First-principles data

L21 Co₂GeZn; r2SCAN; density 9.22 g/cm³; energy above competing phases 50 meV/atom; cohesive energy 3.73 eV/atom; states at Fermi level 0.34 per eV per atom
Ba₂CdTe₃ (Pnma); r2SCAN; density 5.56 g/cm³; energy above competing phases 9 meV/atom; cohesive energy 3.59 eV/atom
Ge₃Zr (Cmcm); r2SCAN; density 6.99 g/cm³; energy above competing phases 99 meV/atom; cohesive energy 4.70 eV/atom; states at Fermi level 0.24 per eV per atom
four-layer hexagonal barium ruthenate; r2SCAN; density 6.96 g/cm³; energy above competing phases -29 meV/atom; cohesive energy 5.40 eV/atom; states at Fermi level 0.33 per eV per atom